Simulation summary

We ran optB88-vdW//rev-vdW-DF2 on the reaction Mo((CH3)3CN)2(N(CH3)2)2* → Mo(CH3C(CH2)(CH3)N)((CH3)3CN)(N(CH3)2)2* + H* on Mo(110) precovered with 4.6 CO per nm² (1.75 nm² cell) (remark: the same calculation in rev-vdW-DF2 missed its lab check on clean surfaces' barriers) and found that its intrinsic activation energy of the surface step, from the adsorbed reactant is 0.82 eV and its E_TS(covered) − E_TS(clean), both relative to the gas phase is -0.36 eV. When the reaction Ni(acac)2* → Ni(CH3C(O)CHC(CH2)O)(acac)* + H* on Ni/Si-terminated NiSi(111) precovered with 5.2 Cl per nm² (1.54 nm² cell, acac: acetylacetonate) is calculated with rev-vdW-DF2 (remark: this method missed its lab check on clean surfaces' barriers; the layer rearranges into a higher form than its reference, and a lower one may exist; the search may have missed a lower arrangement of the layer), the intrinsic activation energy of the surface step, from the adsorbed reactant is 1.31 eV. We ran RPBE//rev-vdW-DF2 on the CH2CH* → C2H2* + H* step on Al-terminated D0₂₃-ZrAl3(110) and found that its intrinsic activation energy of the surface step, from the adsorbed reactant is 1.11 eV. When OCHCC(O)O* dissociation to CHCC(O)O* + O* at the (100) surface of iridium is calculated with rev-vdW-DF2 (remark: this method missed its lab check; the barrier may be too low, as DFT didn't follow the whole path), the intrinsic activation energy of the surface step, from the adsorbed reactant is 1.08 eV. We ran optB88-vdW//rev-vdW-DF2 on the reaction NiCp(NO)* → Ni(NO)* + (Cp)* on Al/Ni-terminated NiAl(110) precovered with 12.8 Al per nm² (0.94 nm² cell) (remark: the same calculation in rev-vdW-DF2 missed its lab check on clean surfaces' barriers; the surface itself rearranges) and found that its intrinsic activation energy of the surface step, from the adsorbed reactant is 0.01 eV and its saddle-point energy with respect to the gaseous reactant is -3.57 eV. We ran rev-vdW-DF2 on the reaction Rh(CH2CHCH2)(CO)2* → Rh(CO)2* + CH2CHCH2* on Rh(111) precovered with 6.0 NH per nm² (1.01 nm² cell) (remark: this method missed its lab check on clean surfaces' barriers; the layer rearranges into a higher form than its reference, and a lower one may exist; the barrier may be too high, as the path starts above the reactants' lowest state; DFT didn't follow the whole path) and found that its intrinsic activation energy of the surface step, from the adsorbed reactant is 1.32 eV. When SiHF2* dissociation to SiHF* + F* at the (111) surface of platinum is calculated with rev-vdW-DF2 (remark: this method missed its lab check), the intrinsic activation energy of the surface step, from the adsorbed reactant is 1.65 eV. When the dissociation of adsorbed Ni(CO)4 into adsorbed Ni(CO)3 and CO on Si-terminated NiSi2(111) with 5.2 preadsorbed H atoms per nm² (supercell area of 1.15 nm²) is calculated with RPBE//rev-vdW-DF2 (remark: an adsorbed state may be short-lived; the reactant is unbound in this method, so this means little), the intrinsic activation energy of the surface step, from the adsorbed reactant is 0.95 eV.